DFT results

Formula & System & Theory & Remark & Result \\
\hline
chlorine–tungsten neutral-atom pair in isolation & lowest state found, referenced to the free atoms & scalar-relativistic MP2 & not checked against measurements; lacks spin-orbit coupling, which matters here & interatomic potential energy U(r) at r = 1.6 Å 5.090 eV; interatomic potential energy U(r) at r = 1.8 Å -0.815 eV; interatomic potential energy U(r) at r = 2 Å -3.433 eV \\
an isolated pair of neutral Hf and Bi atoms & lowest electronic state found, relative to the separate atoms & scalar-relativistic MP2 & not checked against measurements & interatomic potential energy U(r) at r = 1.1 Å 223.1 eV \\
iodine–iridium neutral-atom pair in isolation & lowest state found, referenced to the free atoms & scalar-relativistic ωB97M-V & not checked against measurements & interatomic potential energy U(r) at r = 0.4 Å 8705.6 eV; interatomic potential energy U(r) at r = 0.45 Å 6054.0 eV; interatomic potential energy U(r) at r = 0.5 Å 4361.8 eV; interatomic potential energy U(r) at r = 0.6 Å 2431.7 eV; interatomic potential energy U(r) at r = 0.7 Å 1403.6 eV; interatomic potential energy U(r) at r = 0.8 Å 833.3 eV \\
palladium–platinum neutral-atom pair in isolation & lowest state found, referenced to the free atoms & scalar-relativistic r2SCAN & not checked against measurements & interatomic potential energy U(r) at r = 0.4 Å 8020.7 eV; interatomic potential energy U(r) at r = 0.45 Å 5562.2 eV; interatomic potential energy U(r) at r = 0.5 Å 3965.5 eV; interatomic potential energy U(r) at r = 0.6 Å 2168.1 eV; interatomic potential energy U(r) at r = 0.7 Å 1244.2 eV; interatomic potential energy U(r) at r = 0.8 Å 724.4 eV \\
an isolated pair of neutral Ar and W atoms & lowest electronic state found, relative to the separate atoms & scalar-relativistic MP2 & not checked against measurements; lacks spin-orbit coupling, which matters here & interatomic potential energy U(r) at r = 2.8 Å 0.200 eV; interatomic potential energy U(r) at r = 3 Å 0.092 eV; interatomic potential energy U(r) at r = 3.25 Å 0.020 eV \\
vanadium–tantalum neutral-atom pair in isolation & lowest state found, referenced to the free atoms & scalar-relativistic LDA & not checked against measurements & interatomic potential energy U(r) at r = 0.3 Å 9336.8 eV; interatomic potential energy U(r) at r = 0.35 Å 6212.7 eV; interatomic potential energy U(r) at r = 0.4 Å 4224.2 eV; interatomic potential energy U(r) at r = 0.45 Å 2934.2 eV; interatomic potential energy U(r) at r = 0.5 Å 2090.8 eV; interatomic potential energy U(r) at r = 0.6 Å 1129.3 eV \\
chlorine–cesium neutral-atom pair in isolation & lowest state found, referenced to the free atoms & scalar-relativistic PBE0 & not checked against measurements & interatomic potential energy U(r) at r = 2 Å 1.499 eV; interatomic potential energy U(r) at r = 2.2 Å -1.742 eV; interatomic potential energy U(r) at r = 2.4 Å -3.408 eV \\
neon–iron neutral-atom pair in isolation & lowest state found, referenced to the free atoms & scalar-relativistic ωB97M-V & not checked against measurements & interatomic potential energy U(r) at r = 0.45 Å 720.6 eV; interatomic potential energy U(r) at r = 0.5 Å 515.3 eV; interatomic potential energy U(r) at r = 0.6 Å 283.4 eV; interatomic potential energy U(r) at r = 0.7 Å 170.3 eV; interatomic potential energy U(r) at r = 0.8 Å 108.3 eV; interatomic potential energy U(r) at r = 0.9 Å 69.67 eV \\
helium–osmium neutral-atom pair in isolation & lowest state found, referenced to the free atoms & scalar-relativistic MP2 & not checked against measurements; lacks spin-orbit coupling, which matters here & interatomic potential energy U(r) at r = 1.2 Å 6.356 eV; interatomic potential energy U(r) at r = 1.3 Å 4.119 eV; interatomic potential energy U(r) at r = 1.4 Å 2.914 eV; interatomic potential energy U(r) at r = 1.5 Å 2.286 eV; interatomic potential energy U(r) at r = 1.6 Å 1.958 eV; interatomic potential energy U(r) at r = 1.8 Å 1.210 eV \\
manganese–bromine neutral-atom pair in isolation & lowest state found, referenced to the free atoms & scalar-relativistic Hartree-Fock & not checked against measurements & interatomic potential energy U(r) at r = 0.6 Å 814.9 eV; interatomic potential energy U(r) at r = 0.7 Å 491.2 eV; interatomic potential energy U(r) at r = 0.8 Å 301.5 eV; interatomic potential energy U(r) at r = 0.9 Å 187.5 eV; interatomic potential energy U(r) at r = 1 Å 119.7 eV; interatomic potential energy U(r) at r = 1.1 Å 77.97 eV \\
magnesium–potassium neutral-atom pair in isolation & lowest state found, referenced to the free atoms & scalar-relativistic ωB97M-V & not checked against measurements & interatomic potential energy U(r) at r = 0.125 Å 11416.2 eV; interatomic potential energy U(r) at r = 0.15 Å 8346.1 eV; interatomic potential energy U(r) at r = 0.2 Å 4832.0 eV; interatomic potential energy U(r) at r = 0.25 Å 3035.2 eV; interatomic potential energy U(r) at r = 0.3 Å 2048.2 eV; interatomic potential energy U(r) at r = 0.35 Å 1471.1 eV \\
zirconium–lead neutral-atom pair in isolation & lowest state found, referenced to the free atoms & scalar-relativistic ωB97M-V & not checked against measurements & interatomic potential energy U(r) at r = 0.8 Å 741.3 eV; interatomic potential energy U(r) at r = 0.9 Å 456.0 eV; interatomic potential energy U(r) at r = 1 Å 289.4 eV \\